First-principles data

compound	system	functional	average N-W bond length to the surface [Å]	average Si-W bond length to the surface [Å]	average O-W bond length to the surface [Å]	average C-W bond length to the surface [Å]	average Bader charge on each molecule's largest adsorbed fragment [e]	change in cell dipole moment relative to the uninhibited surface, positive with the positive end outward [e Å]
W(110) (clean surface)	full inhibitor layer of (3-aminopropyl)triethoxysilane (bound by APTES → SiC7H18NO2* + C2H5O*), in-plane cell area 1.48 nm², areal density of 1.3 molecules/nm²	r2SCAN+rVV10	2.30	2.60	2.32	2.62	-0.60	2.06